formula, case, functional, remark, result
BOC(CF₃)(CHC(CF₃)(O))(ads) on Ru(0001), -, rev-vdW-DF2, -, "net charge of the adsorbed species by Bader analysis -0.95 e; work-function difference between the surface with and without the adsorbate, one adsorbate per 1.59 nm² 0.21 eV; largest harmonic frequency of the adsorbed species 3042 1/cm"
bare Cu(111), "ordered monolayer of the phosphonic acid C6H2F5O3P (R-PO(OH)2 → RPO3H* + ½ H2, R = pentafluorophenyl), 3.64 molecules per nm², 2 per cell", r²SCAN+rVV10 on rev-vdW-DF2 geometries, this kind of calculation missed its lab check; such changes were mostly too negative, work function shift ΔΦ on coating 0.00 eV
clean NiSi(010) slab (Miller indices referred to the Pnma cell with b shortest), "Si atom (in SiH2; bonded to 2 H, and to 2 Ni of the surface; one of 2 alike) of reacted Si2H6 (split into H4Si2 (on Ni) and 2 × H (on Si)), coverage = 0.89/nm2", PBEsol ΔSCF on r²SCAN+rVV10 geometries, "not checked against measurements; the thin slab distorts; the surface is metastable, as it has a lower form; other products may be lower", Si 2p3/2 core-level shift relative to Si bonded to 3 H and one Si in gas-phase Si₂H₆ after adding the work function of the adsorbate-free surface -2.59 eV
hydroxylated monoclinic ZrO₂(-111) with 4.5 bridging OH/nm², "reaction O-Zr(NEtMe)3* + H2O → O-Zr(NEtMe)2(OH)* + HNEtMe (co-reactant's ligand exchange; following O-H* + Zr(NEtMe)4 → O-Zr(NEtMe)3* + HNEtMe; the grafted Zr is bonded to two O of the surface), 1.33 nm² surface cell", transition-state theory on HSE06-D3(BJ)//r²SCAN+rVV10, r2SCAN+rVV10 missed its lab check on barriers; the barrier may be largely the molecule's release from another site, "common logarithm of the barrier-crossing frequency per free site, in s⁻¹, from the gas at 1 Torr and 200 °C 2.3; common logarithm of the barrier-crossing frequency per free site, in s⁻¹, from the gas at 1 Torr and 300 °C 2.2; common logarithm of the barrier-crossing frequency per free site, in s⁻¹, from the gas at 1 Torr and 400 °C 2.1; log10[k(100 °C)/s⁻¹], starting from the adsorbed state -0.2; log10[k(200 °C)/s⁻¹], starting from the adsorbed state 2.6; log10[k(300 °C)/s⁻¹], starting from the adsorbed state 4.3"